DFT results

reaction Ru(cymene)(chd)* + O* → Ru(chd)* + cyclo[C(CH(CH3)2)CH(O)CHC(CH3)CHCH]* on Ru(0001) precovered with 5.0 O per nm², 1.59 nm² cell, chd: 1,3-cyclohexadiene, cymene: p-cymene | r2SCAN+rVV10//rev-vdW-DF2 (remark: the same calculation in rev-vdW-DF2 missed its lab check on clean surfaces' barriers; only an estimate, as no saddle converged) | activation barrier with respect to the separately adsorbed reactants 1.65 eV